- T2-phase sodium metaniobate, -0.5% isotropic strain within the (100) plane: DFT (PBEsol) energy relative to the unstrained cell 0.777 meV/atom, mean in-plane stress, positive in tension -1.844 GPa